First-principles data

formula; symmetry; case; method; remark; result
scandium indium gallium nitride ScIn2Ga2N5; R3m; neutral F(i) defect, 30-atom supercell; r2SCAN meta-GGA; -; maximum host-atom displacement Δr_max 0.130 Å
MoAs2; C2/m; Si substituting for Mo, 1 in 12; DFT-LDA; doubtful: it includes the strain energy of another functional's geometry; ΔE_sub 2.90 eV
sodium barium gallium fluoride NaBaGaF6; P312; neutral Cu(i) defect, supercell size: 27 atoms, reference: pure elements; HSE06 hybrid DFT; -; E_form 3.08 eV
FeRu2Ni2Cu; C2; -; PET-OMat-S (machine-learned potential); not the ground state; "GH 82.20 GPa; VRH-averaged elastic modulus E 209.3 GPa; maximum zone-centre phonon frequency ω_max of the modelled cell 263.3 cm⁻¹; energy of mixing ΔE_mix (reference states: Ru3Ni2Cu and Fe3Ni2Cu, both in space group C2) 44.07 meV/atom; VRH Poisson's ratio 0.273; polycrystalline P-wave velocity 5.122 km s⁻¹"
Ru3Pt5Al8 intermetallic; Pm-3m; -; PET-OMat-S (machine-learned potential); -; bulk modulus K 192 GPa
Hf2Te3; R-3; neutral N interstitial, 30-atom cell, Te-rich; r2SCAN+D3(BJ); doubtful: it includes the strain energy of another functional's geometry; E_form -0.76 eV
ScPtAl intermetallic; Pnma; -; HSE06 hybrid DFT; -; DOS within ~0.4 eV of EF 0.382 states/eV per atom
HfTiAuCu intermetallic; P4mm; (110) surface, 9.3 Å thick; HISS; -; vacuum work function 4.52 eV
yttrium copper tin sulfide YCuSnS3; Ama2; Co(Cu) defect, 1-in-6 replacement; r2SCAN+rVV10; -; "total spin moment per cell 2 μ_B; largest local spin magnetic moment μ_spin 1.790 μ_B"
Mg3YSc3; P63/m; (0001) surface, 5.2 Å film; HSE06 hybrid DFT; doubtful: it includes the strain energy of another functional's geometry; surface energy 1.04 J/m²
YSiTe3; P-31m; -; v2-sregTM; -; electron effective mass 0.46 m₀
Ag4Al3; R-3m; -; r2SCAN meta-GGA; -; "lattice parameter a 2.906 Å; unit-cell edge length c 47.86 Å; D_calc 7.293 g/cc; nearest-neighbor distance averaged over all atoms 2.800 Å; shortest interatomic distance 2.753 Å"
monoclinic WO3; P21/c; Pd substituting for W (site 1 of 2), 1 in 8; r2SCAN meta-GGA; doubtful; total spin moment per cell 2 μ_B
Hf3NbMn8 intermetallic; P3m1; vanadium substituting for hafnium (next to 1 Hf, 12 Mn and 3 Nb), 1-in-9 replacement; r2SCAN meta-GGA; doubtful; "DOS within ~0.4 eV of EF 0.810 states/eV per atom; degree of spin polarisation around EF -0.46 %; total spin moment per cell 24.51 μ_B; largest local spin magnetic moment μ_spin 3.128 μ_B"
Li2H6S3O; Cm; -; HSE06+D3; -; volume per atom 13.9 Å³/atom
Cr4Rh4Ni5 intermetallic; I4/m; (110) surface, 19.4 Å thick; r2SCAN meta-GGA; -; vacuum work function 4.23 eV